Computed values

| Compound | Space group | Method | Result |
|---|---|---|---|
| rhombohedral Mg2RhGe | R3m, #160 | r²SCAN | electrons per atom (filled shells, Rh 4d) 8.7; band centre from the Fermi level (filled shells, Rh 4d) -2.53 eV; electrons per atom (filled shells, Ge 4s) 1.6; band centre from the Fermi level (filled shells, Ge 4s) -9.17 eV; electrons per atom (filled shells, Ge 4p) 3.6; band centre from the Fermi level (filled shells, Ge 4p) -3.31 eV |
| monoclinic VP2O7 | C2/c, #15 | r2SCAN+U | electrons per atom (filled shells, V 3d) 3.0; band centre from the valence band top (filled shells, V 3d) -3.14 eV; electrons per atom (filled shells, P 3p) 1.0; band centre from the valence band top (filled shells, P 3p) -7.22 eV; electrons per atom (filled shells, O 2p) 4.8; band centre from the valence band top (filled shells, O 2p) -4.40 eV |
| trigonal Ag2Sc2TiS6 | P-31m, #162 | r²SCAN | electrons per atom (filled shells, Ag 4d) 9.8; band centre from the valence band top (filled shells, Ag 4d) -3.43 eV; electrons per atom (filled shells, Sc 3d) 1.7; electrons per atom (filled shells, Ti 3d) 2.6; band centre from the valence band top (filled shells, Ti 3d) -3.06 eV; electrons per atom (filled shells, S 3p) 4.8 |
| monoclinic InGaF4 | C2/m, #12 | r²SCAN | electrons per atom (filled shells, Ga 4p) 0.6; band centre from the valence band top (filled shells, Ga 4p) -5.95 eV; electrons per atom (filled shells, F 2p) 5.6; band centre from the valence band top (filled shells, F 2p) -4.53 eV |
| Sr6Au2Ga | Fmmm | r2SCAN+rVV10 | electrons per atom (filled shells, Au 5d) 9.9; band centre from the Fermi level (filled shells, Au 5d) -4.59 eV; electrons per atom (filled shells, Ga 4s) 1.7; band centre from the Fermi level (filled shells, Ga 4s) -5.67 eV; electrons per atom (filled shells, Ga 4p) 3.4; band centre from the Fermi level (filled shells, Ga 4p) -0.93 eV |
| monoclinic C8H8Br2O | P21, #4 | r2SCAN+rVV10 | electrons per atom (filled shells, C 2p) 2.7; band centre from the valence band top (filled shells, C 2p) -4.87 eV; electrons per atom (filled shells, H 1s) 0.6; band centre from the valence band top (filled shells, H 1s) -5.15 eV; electrons per atom (filled shells, O 2p) 4.6; band centre from the valence band top (filled shells, O 2p) -5.48 eV |
| C7H14O6 | C2 | r2SCAN+rVV10 | electrons per atom (filled shells, C 2p) 2.6; band centre from the valence band top (filled shells, C 2p) -5.27 eV; electrons per atom (filled shells, H 1s) 0.6; band centre from the valence band top (filled shells, H 1s) -5.39 eV; electrons per atom (filled shells, O 2p) 4.7; band centre from the valence band top (filled shells, O 2p) -3.63 eV |
| tetragonal RbK2VSe4 | I-42m, #121 | r2SCAN+rVV10 | electrons per atom (filled shells, Se 4p) 4.8; band centre from the valence band top (filled shells, Se 4p) -1.51 eV |
| Pd8Zn2As | Immm | r²SCAN | electrons per atom (filled shells, As 4p) 3.3; band centre from the Fermi level (filled shells, As 4p) -4.95 eV |
| LaIr2P2 | P4/nmm | r²SCAN | electrons per atom (filled shells, P 3p) 3.5; band centre from the Fermi level (filled shells, P 3p) -5.09 eV |
| trigonal BiAlTeO6 | P312, #149 | r²SCAN | electrons per atom (filled shells, Te 5s) 0.7; band centre from the valence band top (filled shells, Te 5s) -10.00 eV; electrons per atom (filled shells, Te 5p) 1.3; band centre from the valence band top (filled shells, Te 5p) -5.95 eV; electrons per atom (filled shells, O 2p) 5.1; band centre from the valence band top (filled shells, O 2p) -3.21 eV |
| CsH2PO4 | P21/c | r²SCAN | electrons per atom (filled shells, O 2p) 5.1; band centre from the valence band top (filled shells, O 2p) -2.69 eV |
| orthorhombic Y2FeIrO7 | Imma, #74 | r2SCAN+U | electrons per atom (filled shells, Y 4d) 1.1; band centre from the Fermi level (filled shells, Y 4d) -4.08 eV; electrons per atom (filled shells, Fe 3d) 5.6; band centre from the Fermi level (filled shells, Fe 3d) -6.38 eV; electrons per atom (filled shells, Ir 5d) 6.3; band centre from the Fermi level (filled shells, Ir 5d) -4.34 eV |
| LaZrPt | P4/nmm | r²SCAN | electrons per atom (filled shells, La 5d) 2.3; band centre from the Fermi level (filled shells, La 5d) -1.52 eV; electrons per atom (filled shells, La 4f) 0.1; band centre from the Fermi level (filled shells, La 4f) -1.68 eV; electrons per atom (filled shells, Zr 4d) 3.0; band centre from the Fermi level (filled shells, Zr 4d) -2.35 eV |
| orthorhombic WPd6Cu5 | Cmmm, #65 | r²SCAN | electrons per atom (filled shells, W 5d) 4.7; band centre from the Fermi level (filled shells, W 5d) -3.76 eV; electrons per atom (filled shells, Pd 4d) 9.3; band centre from the Fermi level (filled shells, Pd 4d) -3.39 eV; electrons per atom (filled shells, Cu 3d) 9.8; band centre from the Fermi level (filled shells, Cu 3d) -2.52 eV |
| triclinic C22H18CuEr2N2O18 | P-1, #2 | r2SCAN+rVV10 | electrons per atom (filled shells, Cu 3d) 9.2; band centre from the valence band top (filled shells, Cu 3d) -2.12 eV; electrons per atom (filled shells, C 2p) 2.3; band centre from the valence band top (filled shells, C 2p) -5.51 eV; electrons per atom (filled shells, O 2p) 4.7; band centre from the valence band top (filled shells, O 2p) -3.85 eV |
| orthorhombic Sn3TeS2 | Immm, #71 | r2SCAN+rVV10 | electrons per atom (filled shells, Sn 5s) 1.9; band centre from the Fermi level (filled shells, Sn 5s) -6.45 eV; electrons per atom (filled shells, Sn 5p) 1.8; electrons per atom (filled shells, Te 5s) 1.7; band centre from the Fermi level (filled shells, Te 5s) -11.94 eV; electrons per atom (filled shells, Te 5p) 4.3 |
| triclinic C18H20MnN4O8 | P-1, #2 | r2SCAN+rVV10 | electrons per atom (filled shells, N 2p) 3.2; band centre from the valence band top (filled shells, N 2p) -5.37 eV; electrons per atom (filled shells, H 1s) 0.6; band centre from the valence band top (filled shells, H 1s) -7.47 eV; electrons per atom (filled shells, Mn 3d) 5.2; band centre from the valence band top (filled shells, Mn 3d) -1.79 eV |
| monoclinic K3Y2USe6 | C2/m, #12 | r2SCAN+rVV10 | electrons per atom (filled shells, K 3p) 6.0; band centre from the valence band top (filled shells, K 3p) -15.05 eV; electrons per atom (filled shells, Y 4d) 1.7; electrons per atom (filled shells, U 6d) 1.9; electrons per atom (filled shells, U 5f) 3.2; band centre from the valence band top (filled shells, U 5f) -0.19 eV |
| rhombohedral ScCuAu4Al2 | R-3m, #166 | r²SCAN | electrons per atom (filled shells, Al 3p) 2.6; band centre from the Fermi level (filled shells, Al 3p) -4.06 eV |
| monoclinic HfTiPd4 | C2/m, #12 | r²SCAN | electrons per atom (filled shells, Hf 5d) 2.8; band centre from the Fermi level (filled shells, Hf 5d) -2.73 eV; electrons per atom (filled shells, Ti 3d) 2.7; band centre from the Fermi level (filled shells, Ti 3d) -2.11 eV; electrons per atom (filled shells, Pd 4d) 9.3; band centre from the Fermi level (filled shells, Pd 4d) -3.25 eV |
| cubic Ra2YIrO6 | Fm-3m, #225 | r²SCAN | electrons per atom (filled shells, Y 4d) 1.4; band centre from the Fermi level (filled shells, Y 4d) -4.09 eV; electrons per atom (filled shells, Ir 5d) 6.4; band centre from the Fermi level (filled shells, Ir 5d) -4.57 eV; electrons per atom (filled shells, O 2p) 5.1; band centre from the Fermi level (filled shells, O 2p) -3.48 eV |
| orthorhombic RbGaGeSe3 | Cmcm, #63 | r2SCAN+rVV10 | electrons per atom (filled shells, Rb 4p) 6.0; band centre from the valence band top (filled shells, Rb 4p) -11.71 eV; electrons per atom (filled shells, Ga 4s) 1.0; band centre from the valence band top (filled shells, Ga 4s) -7.94 eV; electrons per atom (filled shells, Ga 4p) 1.7; electrons per atom (filled shells, Ge 4s) 1.9 |
| KLiSrI4 | P21/m | r2SCAN+rVV10 | electrons per atom (filled shells, K 3p) 6.0; band centre from the valence band top (filled shells, K 3p) -13.02 eV; electrons per atom (filled shells, I 5p) 5.7; band centre from the valence band top (filled shells, I 5p) -1.30 eV |